Computed values

Li2P2Th (P-3m1)
functional: r2SCAN
upper limit of the phonon spectrum: 429 cm-1
highest LO phonon frequency at Γ: 428 cm-1
mean vibrational frequency: 242 cm-1
Debye temperature from the first moment of the phonon density of states: 464 K
maximum phonon gap width Δω_max: 31 cm-1
energy of zero-point lattice vibrations: 44.9 meV/atom

Ca2MnTaO6 (P21/m)
functional: r2SCAN+U
upper limit of the phonon spectrum: 878 cm-1
mean vibrational frequency: 338 cm-1
Debye temperature from the first moment of the phonon density of states: 649 K
maximum phonon gap width Δω_max: 31 cm-1
energy of zero-point lattice vibrations: 62.9 meV/atom
heat capacity per unit mass at constant volume and 298 K: 0.476 kJ/(kg K)

In2S3Si (P-1)
functional: r2SCAN+rVV10
upper limit of the phonon spectrum: 571 cm-1
highest LO phonon frequency at Γ: 571 cm-1
mean vibrational frequency: 197 cm-1
Debye temperature from the first moment of the phonon density of states: 378 K
maximum phonon gap width Δω_max: 97 cm-1
energy of zero-point lattice vibrations: 36.7 meV/atom

fluorite-type AuIn2
functional: r2SCAN
upper limit of the phonon spectrum: 148 cm-1
mean vibrational frequency: 95 cm-1
Debye temperature from the first moment of the phonon density of states: 182 K
maximum phonon gap width Δω_max: 0 cm-1
energy of zero-point lattice vibrations: 17.6 meV/atom
heat capacity per unit mass at constant volume and 298 K: 0.172 kJ/(kg K)
measured: Debye temperature 187 K (CaF2 type, calorimetric, from 1.4-4.2 K heat capacity, low-temperature calorimetry)